First-principles data

| Crystal | Symmetry | System | Method | Result |
|---|---|---|---|---|
| HfZrGe2O8 | I-4m2 | +0.8% biaxial strain in the (100) plane | PBEsol | lowest optical phonon frequency at Γ (imaginary shown as negative) 112.0 cm⁻¹; mean κ_lat (T = 300 K) 10.39 W/(m K); κL perpendicular to c at 300 K 9.804 W/(m K); lattice thermal conductivity parallel to c (300 K) 11.55 W/(m K); directionally averaged lattice thermal conductivity at 300 K without isotope scattering 10.47 W/(m K) |
| Ni2AuAg | Fm-3m | at the lattice parameters of Ni2AuSn | MACE-MPA-0 (machine-learned potential) | lowest optical phonon frequency at Γ (imaginary shown as negative) 108.7 cm⁻¹ |
| ilmenite-type ZnTiO3 | R-3 | - | PBEsol | lowest optical phonon frequency at Γ (imaginary shown as negative) 135.1 cm⁻¹ |
| B3 BeS | - | under uniaxial strain of -2% in the [001] direction | PET-OMat-S (machine-learned potential) | lowest optical phonon frequency at Γ (imaginary shown as negative) 562.6 cm⁻¹ |
| SiZr2TiO8 | Cmm2 | - | PBEsol | lowest optical phonon frequency at Γ (imaginary shown as negative) -82.50 cm⁻¹; average high-frequency dielectric constant 5.496; orientationally averaged refractive index in the long-wavelength limit 2.344 |
| VNi | P2_1/m | uniaxial [010] strain of +1.6%, laterally clamped | r2SCAN | lowest optical phonon frequency at Γ (imaginary shown as negative) 131.0 cm⁻¹ |
| Rb2SF4Br2 | I4/mmm | - | r2SCAN | lowest optical phonon frequency at Γ (imaginary shown as negative) 14.60 cm⁻¹; average high-frequency dielectric constant 3.669; orientationally averaged refractive index in the long-wavelength limit 1.916 |
| 3R delafossite YCuO2 | - | [11-20]–[1-100] shear strain: +1.5% | PBEsol | lowest optical phonon frequency at Γ (imaginary shown as negative) 121.6 cm⁻¹ |
| 1T-PdSe2 | - | under uniaxial strain of -1% in the [0001] direction | rev-vdW-DF2 | lowest optical phonon frequency at Γ (imaginary shown as negative) 117.0 cm⁻¹ |
| Pd2CuSn4 | R-3m | biaxially strained by -1.6% in the (10-10) plane | r2SCAN | lowest optical phonon frequency at Γ (imaginary shown as negative) 50.17 cm⁻¹ |
| alpha-PbO2 | Pbcn | under uniaxial strain of +1% in the [100] direction | PBEsol | lowest optical phonon frequency at Γ (imaginary shown as negative) 77.07 cm⁻¹ |
| La3Sb2Se | P-3m1 | - | PET-OMat-S (machine-learned potential) | lowest optical phonon frequency at Γ (imaginary shown as negative) 66.80 cm⁻¹ |
| LuTaO4 | Cmcm | - | SevenNet-0 (machine-learned potential) | lowest optical phonon frequency at Γ (imaginary shown as negative) 82.93 cm⁻¹ |
| Rb2KTlI4 | P2/m | under uniaxial strain of -1.2% in the [100] direction | PBEsol | lowest optical phonon frequency at Γ (imaginary shown as negative) 21.41 cm⁻¹; average high-frequency dielectric constant 3.474; orientationally averaged refractive index in the long-wavelength limit 1.864 |
| Ta2WAl | Fm-3m | - | PET-OMAD-S (machine-learned potential) | lowest optical phonon frequency at Γ (imaginary shown as negative) 98.82 cm⁻¹ |
| stannite Cu2HgSiTe4 | I-42m | +3% biaxial strain in the (110) plane | PBEsol | lowest optical phonon frequency at Γ (imaginary shown as negative) 35.74 cm⁻¹ |